{"formula": "bare Ag(111) surface", "case": "etch step HBr(g) → Br (on 3 Ag) + H (on 3 Ag) (HBr breaking its H-Br bond), 1.15 nm² surface cell", "xc": "RPBE//r²SCAN+rVV10", "remark": "not checked against measurements", "adsorption energy of the reactant in the initial state, negative when bound [eV]": 0.13, "product energy with respect to the separated reactants [eV]": -0.32}
{"formula": "Ge(001)-2x1:H", "case": "reaction GeH4(g) + H* → GeH3* + H2(g) (exchange with a surface group; the molecule's Ge atom gives one of its own H atoms to the leaving group, and takes the surface's) at a surface Ge atom, 2.56 nm² surface cell", "xc": "rev-vdW-DF2//r²SCAN+rVV10", "remark": "not checked against measurements", "ΔE_ads before reaction (negative if bound) [eV]": -0.19, "reaction energy with both reactants and products at infinite separation [eV]": -0.47, "reaction energy excluding product desorption (separated reactants to adsorbed products) [eV]": -0.50, "desorption energy of the volatile product [eV]": 0.03}
{"formula": "hydroxylated α-cristobalite SiO2(101) with 4.9 single silanols per nm²", "case": "reaction O-H* + HfCl4 → O-HfCl3* + HCl (first ligand exchange), 1.63 nm² surface cell", "xc": "RPBE//r²SCAN+rVV10", "remark": "not checked against measurements", "ΔE_ads before reaction (negative if bound) [eV]": 0.20, "reaction energy with both reactants and products at infinite separation [eV]": 0.16}
{"formula": "adsorbate-free GaAs(001)-β2(2×4)", "case": "reaction PH3(g) → PH2* + H* (dissociative adsorption; PH2 goes to the Ga atom and H to the As atom) at a threefold atom at the trench's edge and the dimer atom that it bears (bare Ga and bare As), 2.55 nm² surface cell", "xc": "RPBE//r²SCAN+rVV10", "remark": "not checked against measurements", "ΔE_ads before reaction (negative if bound) [eV]": -0.19, "E_rxn (product vs. separated reactants) [eV]": -0.13}
{"formula": "Si(111), with one H on each top Si atom", "case": "etch step (*Si)Si(OH)3 + H2O(g) → *SiH + Si(OH)4(g) (H2O breaking the last Si-Si back bond), 1.15 nm² cell", "xc": "ωB97M-V//r²SCAN+rVV10 with a CCSD(T) cluster correction", "remark": "not checked against measurements; the reference surface relaxed to a lower form", "adsorption energy of the reactant in the initial state, negative when bound [eV]": -0.46, "energy of the separated products relative to the separated reactants [eV]": -0.87, "E(adsorbed products) − E(separated reactants) [eV]": -1.14, "energy to desorb the gaseous product [eV]": 0.27}
{"formula": "H/Si(001)-(2×1), H-covered everywhere but the reaction site", "case": "reaction SiH3Cl(g) → SiH2Cl* + H* (dissociative adsorption) at the two atoms of one dimer (bare Ge and bare Ge), 2.36 nm² surface cell", "xc": "HSE06-D3(BJ)//r²SCAN+rVV10", "remark": "not checked against measurements", "ΔE_ads before reaction (negative if bound) [eV]": -0.48, "E_rxn (product vs. separated reactants) [eV]": -2.00}
{"formula": "diamond (111) (H-terminated apart from the reacting site)", "case": "reaction H(g) + Cl* → HCl(g) (abstraction by a radical) at a surface C atom, H adsorbed on a neighbouring C atom, 0.88 nm² slab cell", "xc": "HSE06-D3(BJ)//r²SCAN+rVV10", "remark": "not checked against measurements", "ΔE_ads before reaction (negative if bound) [eV]": 0.00, "reaction energy with both reactants and products at infinite separation [eV]": -0.75, "reaction energy excluding product desorption (separated reactants to adsorbed products) [eV]": -0.94, "desorption energy of the volatile product [eV]": 0.19}
{"formula": "bare rutile TiO2(110)", "case": "reaction MoO2Cl2 → MoO2Cl* + Cl* (dissociative adsorption), 1.15 nm² surface cell", "xc": "HSE06-D3(BJ)//r²SCAN+rVV10", "remark": "not checked against measurements; sensitive to the slab's thickness", "ΔE_ads before reaction (negative if bound) [eV]": -1.69, "E_rxn (product vs. separated reactants) [eV]": -2.26, "reaction energy ΔE, separated reactants → product, at the most favorable site found [eV]": -2.64}
{"formula": "β-ZrF4 (-111) surface", "case": "ligand transfer F* + BCl3 → Cl* + BFCl2, which hands Cl to a top Zr atom (originally bonded to 6 F), 1.80 nm² surface cell", "xc": "HSE06-D3(BJ)//r²SCAN+rVV10", "remark": "not checked against measurements", "adsorption energy of the reactant in the initial state, negative when bound [eV]": -0.53, "energy of the separated products relative to the separated reactants [eV]": -0.35, "E(adsorbed products) − E(separated reactants) [eV]": -0.79, "energy to desorb the gaseous product [eV]": 0.44}
{"formula": "otherwise clean (2×4)-reconstructed (001) surface of GaP with mixed dimers", "case": "reaction PH3(g) + CH3* → PH2* + CH4(g) (exchange with a surface group; the molecule's H atom bonds to the surface group's C atom, and the rest of the molecule stays on the surface) at a surface Ga atom, H adsorbed on a neighbouring P atom, 2.36 nm² slab cell", "xc": "HSE06-D3(BJ)//r²SCAN+rVV10", "remark": "not checked against measurements", "ΔE_ads before reaction (negative if bound) [eV]": -0.77, "reaction energy with both reactants and products at infinite separation [eV]": -0.96, "reaction energy excluding product desorption (separated reactants to adsorbed products) [eV]": -1.11, "desorption energy of the volatile product [eV]": 0.15}
{"formula": "bare InP(110) surface", "case": "reaction Ga(C2H5)3(g) → Ga(C2H5)2* + C2H5* (dissociative adsorption; Ga(C2H5)2 goes to the P atom and C2H5 to the In atom) at two top atoms that surface each other across a trough (bare In and bare P), 1.47 nm² surface cell", "xc": "r²SCAN+rVV10", "remark": "not checked against measurements", "ΔE_ads before reaction (negative if bound) [eV]": -1.56, "E_rxn (product vs. separated reactants) [eV]": -1.45}
{"formula": "bare Mo(110)", "case": "etch step CHF3(g) → CHF2 (on 3 Mo) + F (on 3 Mo) (CHF3 breaking its C-F bond), 1.12 nm² cell", "xc": "RPBE//r²SCAN+rVV10", "remark": "not checked against measurements", "adsorption energy of the reactant in the initial state, negative when bound [eV]": 0.23, "product energy with respect to the separated reactants [eV]": -0.84}
{"formula": "clean (10-10) surface of AlN", "case": "reaction HfCl4 → HfCl3* + Cl* (dissociative adsorption), 0.93 nm² surface cell", "xc": "r²SCAN+rVV10", "remark": "not checked against measurements", "ΔE_ads before reaction (negative if bound) [eV]": -5.15}
{"formula": "H/Si(001)-(2×1), H-covered everywhere but the reaction site", "case": "reaction B2H6(g) → BH3* + BH3(g) (dissociative adsorption; one BH3 stays on the Ga atom) at the two atoms of one dimer (bare Si and bare Ga), 2.36 nm² surface cell", "xc": "rev-vdW-DF2//r²SCAN+rVV10", "remark": "not checked against measurements", "ΔE_ads before reaction (negative if bound) [eV]": -0.34, "reaction energy with both reactants and products at infinite separation [eV]": 0.41}
{"formula": "clean Si0.75Ge0.25(001) 2x1", "case": "reaction SiH3CH3(g) → SiH2CH3* + H* (dissociative adsorption) at the two atoms of one dimer (bare Si and bare Si), 2.41 nm² surface cell", "xc": "r²SCAN+rVV10", "remark": "not checked against measurements; one random arrangement of the alloy", "ΔE_ads before reaction (negative if bound) [eV]": -0.69, "E_rxn (product vs. separated reactants) [eV]": -2.30}
{"formula": "bare GaN(10-10)", "case": "etch step *Ga + *NH2 + HF(g) → *Ga-F + NH3(g) (HF turning NH2 into NH3; once the site has reacted with 2 HF), 0.99 nm² cell", "xc": "HSE06-D3(BJ)//r²SCAN+rVV10", "remark": "not checked against measurements", "energy of adsorption before reaction (negative = favourable) [eV]": -0.87, "E_rxn (non-interacting products minus non-interacting reactants) [eV]": 1.97, "reaction energy E_rxn (separated reactants to separated products, best of the sites sampled) [eV]": 0.15, "final-state energy relative to the separated reactants (products still adsorbed) [eV]": 0.04}
{"formula": "clean monoclinic ZrO2(-111) surface", "case": "etch step SF6(g) → F (on 1 Zr) + F (on 2 Zr) + SF4 (on 1 Zr), where the SF4 is held only through its F, with no bond from its S to the surface (SF6 breaking its S-F bond), 1.33 nm² surface cell", "xc": "HSE06-D3(BJ)//r²SCAN+rVV10", "remark": "not checked against measurements", "adsorption energy of the reactant in the initial state, negative when bound [eV]": -0.40}
{"formula": "fluorinated w-ZnO(10-10) (11.9 F/nm²)", "case": "ligand transfer F* + SiCl4 → Cl* + SiFCl3, which hands Cl to a top Zn atom (originally bonded to 4 F and 1 O), 1.34 nm² surface cell", "xc": "RPBE//r²SCAN+rVV10", "remark": "not checked against measurements; the surface is metastable, as it has a lower form", "adsorption energy of the reactant in the initial state, negative when bound [eV]": 0.41, "energy of the separated products relative to the separated reactants [eV]": -0.88, "E(adsorbed products) − E(separated reactants) [eV]": -0.49, "energy to desorb the gaseous product [eV]": -0.39}
{"formula": "monolayer h-BN", "case": "reaction MoCl5 → MoCl4* + Cl* (dissociative adsorption), 1.35 nm² cell", "xc": "RPBE//r²SCAN+rVV10", "remark": "not checked against measurements", "pre-reaction adsorption energy (negative = energetically favorable) [eV]": 0.41}
{"formula": "fluorinated α-Al2O3(0001), with 15.3 F per nm²", "case": "ligand transfer F* + GeCl4 → Cl* + GeFCl3, which hands Cl to a top Al atom (originally bonded to 3 O and 3 F), 1.37 nm² cell", "xc": "r²SCAN+rVV10", "remark": "not checked against measurements", "adsorption energy of the reactant in the initial state, negative when bound [eV]": -0.30, "net reaction energy including product desorption, relative to the separated reactants, for the lowest-energy surface form found [eV]": 1.22}
{"formula": "amorphous InGaZnO4 surface bearing 6.9 OH groups per nm²", "case": "reaction O-SnBr3* + H2O → O-SnBr2(OH)* + HBr (co-reactant's ligand exchange; following O-H* + SnBr4 → O-SnBr3* + HBr; the grafted Sn is bonded to two O of the surface), 1.16 nm² surface cell", "xc": "HSE06-D3(BJ)//r²SCAN+rVV10", "remark": "not checked against measurements; one patch of a glass that a learned potential made", "ΔE_ads before reaction (negative if bound) [eV]": -0.95, "reaction energy with both reactants and products at infinite separation [eV]": 1.22, "E_rxn at the most stable site found (separated products vs. separated reactants) [eV]": 0.45, "reaction energy excluding product desorption (separated reactants to adsorbed products) [eV]": 0.80, "desorption energy of the volatile product [eV]": 0.42}
{"formula": "Ir(111), with a quarter layer of O in fcc hollows (2×2)", "case": "etch step HCl(g) → Cl (on 1 Ir) + H (on 1 O) (HCl splitting its H-Cl bond, starting over Ir and O), 1.02 nm² surface cell", "xc": "RPBE//r²SCAN+rVV10", "remark": "not checked against measurements", "adsorption energy of the reactant in the initial state, negative when bound [eV]": 0.09, "product energy with respect to the separated reactants [eV]": -0.48}
{"formula": "fluorinated monoclinic HfO2(-111), with 18.3 F per nm²", "case": "ligand transfer F* + Zn(C2H5)2 → C2H5* + ZnF(C2H5), which hands C2H5 to a top Hf atom (originally bonded to 5 F and 3 O), 1.31 nm² cell", "xc": "rev-vdW-DF2//r²SCAN+rVV10", "remark": "not checked against measurements; the starting site has a lower form; the surface is metastable, as it has a lower form", "adsorption energy of the reactant in the initial state, negative when bound [eV]": -0.42, "energy of the separated products relative to the separated reactants [eV]": 1.05, "E(adsorbed products) − E(separated reactants) [eV]": -0.24, "energy to desorb the gaseous product [eV]": 1.30}
{"formula": "4H-SiC(000-1) that is otherwise covered with H", "case": "reaction H(g) + CH3* → CH2* + H2(g) (abstraction by a radical) at a surface C atom, H adsorbed on a neighbouring C atom, 0.98 nm² slab cell", "xc": "RPBE//r²SCAN+rVV10", "remark": "not checked against measurements", "ΔE_ads before reaction (negative if bound) [eV]": 0.08, "reaction energy with both reactants and products at infinite separation [eV]": -0.47, "reaction energy excluding product desorption (separated reactants to adsorbed products) [eV]": -0.46, "desorption energy of the volatile product [eV]": -0.01}